First-principles data

compound & space group & case & expt. & functional & result \\
\hline
rubidium manganese bromide Rb3MnBr5 & I4/mcm & - & - & HSE06 & calculated direct gap E_g^dir 4.89 eV; calculated E_g^SOC 4.73 eV \\
Sc3Co intermetallic & Cmcm & (041) facet, spin polarization neglected & - & r2SCAN & electron work function 3.11 eV \\
barium chromium oxide Ba5Cr5O14 & P-3m1 & - & - & HSE06 & calculated direct gap E_g^dir 0.57 eV \\
hafnium gallium germanide HfGaGe & Cmcm & (131) facet & - & r²SCAN+rVV10 & surface formation energy 1.63 J/m^2 \\
gallium aluminum antimonide GaAlSb2 & R3m & - & - & the study of doping limits (r²SCAN+rVV10, against HSE06's band edges) & n-type doping limit below the conduction band minimum -0.27 eV; p-type doping limit above the VBM -0.70 eV \\
Bi3O3S & R-3 & - & - & r²SCAN+rVV10 & mass per unit volume 8.61 g cm⁻³; formation energy with respect to competing phases 136 meV/atom; E_coh 3.73 eV per atom; electronic DOS g(E_F) 0.26 per eV per atom \\
C49-TiSi2 & - & (010) facet & TiSi2 (Fddd): work function 3.95 eV & r²SCAN+rVV10 & electron work function 4.25 eV \\
Ti4BN2 & C2/m & neutral nitrogen monovacancy (V_N), N-rich & - & r2SCAN & defect formation enthalpy ΔH_f 4.39 eV \\
copper indium gallium oxide Cu8InGa7O16 & P1 & - & - & DD-r²SCANH with spin-orbit coupling & calculated band gap 1.03 eV \\
Sb3O4F & P2/c & (100) facet & - & r²SCAN+rVV10 & surface formation energy 0.37 J/m^2 \\
ZrAu3 intermetallic & Pmmn & (100) facet & - & PBEsol & electron work function 4.72 eV \\
barium magnesium nitride BaMg2N2 & P-3m1 & - & - & r2SCAN & shear modulus 63 GPa; E 154 GPa \\
gadolinium niobium vanadium oxide Gd8Nb7VO32 & C2 & - & - & r2SCAN & shear modulus 49 GPa; E 132 GPa \\
MgGa5 intermetallic & P-62m & - & - & r2SCAN & formation energy from the elements 0.07 eV per atom \\
NbCo2Al4 intermetallic & R-3m & - & - & r2SCAN & formation energy from the elements -0.33 eV per atom \\
magnesium aluminum oxide Mg4Al6O13 & I-43m & - & - & r2SCAN & K_0 115 GPa \\